Q: What does r²SCAN give for ScAu2Zn3 in P6/mmm?
A: The ⟨V_Bader⟩(Sc) is 12.7 Å³, the ⟨V_Bader⟩(Au) is 21.9 Å³ and the ⟨V_Bader⟩(Zn) is 15.0 Å³.

Task: estimate the r²SCAN result for Ba6Sr2RhAu in Fm-3m, No. 225.
Answer: ⟨V_Bader⟩(Ba) 42.8 Å³, ⟨V_Bader⟩(Sr) 87.4 Å³, ⟨V_Bader⟩(Rh) 44.4 Å³ and ⟨V_Bader⟩(Au) 47.4 Å³

Q: What does r²SCAN give for NbNiRhCu in I-4m2, No. 119?
A: The ⟨V_Bader⟩(Nb) is 12.6 Å³, the ⟨V_Bader⟩(Ni) is 12.3 Å³, the ⟨V_Bader⟩(Rh) is 16.5 Å³ and the ⟨V_Bader⟩(Cu) is 11.8 Å³.

Q: What does r²SCAN give for Pt2AgAu9 in P4/mmm, No. 123?
A: The ⟨V_Bader⟩(Pt) is 17.3 Å³, the ⟨V_Bader⟩(Ag) is 15.1 Å³ and the ⟨V_Bader⟩(Au) is 17.3 Å³.

Task: estimate the r²SCAN result for LiMnIO6 in P312, No. 149.
Answer: ⟨V_Bader⟩(Li) 3.6 Å³, ⟨V_Bader⟩(Mn) 6.7 Å³, ⟨V_Bader⟩(I) 8.5 Å³ and ⟨V_Bader⟩(O) 13.6 Å³

Task: estimate the r2SCAN+rVV10 result for Cd2ICl3 in C2/m.
Answer: ⟨V_Bader⟩(Cd) 16.6 Å³, ⟨V_Bader⟩(I) 42.1 Å³ and ⟨V_Bader⟩(Cl) 30.7 Å³

Q: What does r2SCAN+rVV10 give for La9Sb16Br3 in P63/m?
A: The ⟨V_Bader⟩(La) is 23.0 Å³, the ⟨V_Bader⟩(Sb) is 34.1 Å³ and the ⟨V_Bader⟩(Br) is 32.9 Å³.

Q: What does r2SCAN+U give for dititanium trioxide in C2/m, No. 12?
A: The ⟨V_Bader⟩(Ti) is 8.3 Å³ and the ⟨V_Bader⟩(O) is 13.0 Å³.

Q: What does r²SCAN give for Pt(SeO3)2 in Pa-3?
A: The ⟨V_Bader⟩(Pt) is 12.2 Å³, the ⟨V_Bader⟩(Se) is 15.8 Å³ and the ⟨V_Bader⟩(O) is 13.6 Å³.

Q: What does r²SCAN give for dilead trioxide in P2_1/c, No. 14?
A: The ⟨V_Bader⟩(Pb) is 18.1 Å³ and the ⟨V_Bader⟩(O) is 14.0 Å³.

Q: What does r2SCAN+rVV10 give for Cu2HfTe3 in P2_1/m, No. 11?
A: The ⟨V_Bader⟩(Cu) is 14.3 Å³, the ⟨V_Bader⟩(Hf) is 14.6 Å³ and the ⟨V_Bader⟩(Te) is 37.0 Å³.

Task: estimate the r²SCAN result for Ca4Si2O7F2 in P2_1/c, No. 14.
Answer: ⟨V_Bader⟩(Ca) 12.0 Å³, ⟨V_Bader⟩(Si) 2.9 Å³, ⟨V_Bader⟩(O) 17.2 Å³ and ⟨V_Bader⟩(F) 14.6 Å³

Task: estimate the r²SCAN result for Pd2Cu13 in P-1, No. 2.
Answer: ⟨V_Bader⟩(Pd) 15.4 Å³ and ⟨V_Bader⟩(Cu) 11.4 Å³

Task: estimate the r²SCAN result for Fe2Ni in Immm, No. 71.
Answer: ⟨V_Bader⟩(Fe) 11.2 Å³ and ⟨V_Bader⟩(Ni) 12.2 Å³

Q: What does r²SCAN give for Pt2Ge3 in P2_1/m, No. 11?
A: The ⟨V_Bader⟩(Pt) is 21.1 Å³ and the ⟨V_Bader⟩(Ge) is 16.3 Å³.

Q: What does r2SCAN+U give for MnCrTi3(PO4)6 in P1, No. 1?
A: The ⟨V_Bader⟩(Mn) is 11.8 Å³, the ⟨V_Bader⟩(Cr) is 6.9 Å³, the ⟨V_Bader⟩(Ti) is 6.7 Å³, the ⟨V_Bader⟩(P) is 2.8 Å³ and the ⟨V_Bader⟩(O) is 15.7 Å³.

Q: What does r²SCAN give for TmNiSi2 in Cmcm, No. 63?
A: The ⟨V_Bader⟩(Tm) is 14.6 Å³, the ⟨V_Bader⟩(Ni) is 14.8 Å³ and the ⟨V_Bader⟩(Si) is 16.6 Å³.

Task: estimate the r²SCAN result for Y3Sb5O12 in I-43m.
Answer: ⟨V_Bader⟩(Y) 12.4 Å³, ⟨V_Bader⟩(Sb) 21.7 Å³ and ⟨V_Bader⟩(O) 14.0 Å³

Q: What does r²SCAN give for KLiHg2F8 in P-1, No. 2?
A: The ⟨V_Bader⟩(K) is 18.0 Å³, the ⟨V_Bader⟩(Li) is 3.4 Å³, the ⟨V_Bader⟩(Hg) is 17.6 Å³ and the ⟨V_Bader⟩(F) is 15.2 Å³.

Q: What does r2SCAN+rVV10 give for AgBiAuTe3 in P2_1/m, No. 11?
A: The ⟨V_Bader⟩(Ag) is 20.1 Å³, the ⟨V_Bader⟩(Bi) is 26.8 Å³, the ⟨V_Bader⟩(Au) is 23.2 Å³ and the ⟨V_Bader⟩(Te) is 33.9 Å³.

Q: What does r2SCAN+rVV10 give for WMo2Te4S2 in P3m1, No. 156?
A: The ⟨V_Bader⟩(W) is 14.1 Å³, the ⟨V_Bader⟩(Mo) is 15.5 Å³, the ⟨V_Bader⟩(Te) is 29.4 Å³ and the ⟨V_Bader⟩(S) is 24.6 Å³.

Task: estimate the r2SCAN+rVV10 result for Ca2La3Bi3 in P6_3/mcm, No. 193.
Answer: ⟨V_Bader⟩(Ca) 15.8 Å³, ⟨V_Bader⟩(La) 29.9 Å³ and ⟨V_Bader⟩(Bi) 46.4 Å³

Task: estimate the r²SCAN result for Zr6GaP2 in P-62m, No. 189.
Answer: ⟨V_Bader⟩(Zr) 17.3 Å³, ⟨V_Bader⟩(Ga) 21.8 Å³ and ⟨V_Bader⟩(P) 24.2 Å³

Q: What does r²SCAN give for Hf2AlSn3 in Amm2?
A: The ⟨V_Bader⟩(Hf) is 16.7 Å³, the ⟨V_Bader⟩(Al) is 16.1 Å³ and the ⟨V_Bader⟩(Sn) is 26.2 Å³.

Q: What does r²SCAN give for Ta8Co in I4/mmm, No. 139?
A: The ⟨V_Bader⟩(Ta) is 17.4 Å³ and the ⟨V_Bader⟩(Co) is 15.8 Å³.

Q: What does r²SCAN give for Zr6CoS2 in Pnnm, No. 58?
A: The ⟨V_Bader⟩(Zr) is 17.9 Å³, the ⟨V_Bader⟩(Co) is 21.3 Å³ and the ⟨V_Bader⟩(S) is 21.0 Å³.

Q: What does r2SCAN+rVV10 give for Cs2Pd2Au in R-3m, No. 166?
A: The ⟨V_Bader⟩(Cs) is 64.0 Å³, the ⟨V_Bader⟩(Pd) is 22.2 Å³ and the ⟨V_Bader⟩(Au) is 27.4 Å³.

Q: What does r2SCAN+rVV10 give for Ba5Al4Bi5 in P4nc, No. 104?
A: The ⟨V_Bader⟩(Ba) is 29.9 Å³, the ⟨V_Bader⟩(Al) is 21.6 Å³ and the ⟨V_Bader⟩(Bi) is 49.4 Å³.

Q: What does r²SCAN give for FePd6Ag3 in P2_1/m, No. 11?
A: The ⟨V_Bader⟩(Fe) is 10.5 Å³, the ⟨V_Bader⟩(Pd) is 16.1 Å³ and the ⟨V_Bader⟩(Ag) is 15.6 Å³.

Q: What does r2SCAN+U+rVV10 give for Cr2BrCl3 in Pm, No. 6?
A: The ⟨V_Bader⟩(Cr) is 12.0 Å³, the ⟨V_Bader⟩(Br) is 32.3 Å³ and the ⟨V_Bader⟩(Cl) is 28.7 Å³.

Q: What does r2SCAN+rVV10 give for K2UNp2Se6 in C2/m, No. 12?
A: The ⟨V_Bader⟩(K) is 22.3 Å³, the ⟨V_Bader⟩(U) is 21.1 Å³, the ⟨V_Bader⟩(Np) is 22.2 Å³ and the ⟨V_Bader⟩(Se) is 39.6 Å³.

Task: estimate the r2SCAN+rVV10 result for K2Ag2Te3 in Cmcm, No. 63.
Answer: ⟨V_Bader⟩(K) 21.4 Å³, ⟨V_Bader⟩(Ag) 22.0 Å³ and ⟨V_Bader⟩(Te) 42.9 Å³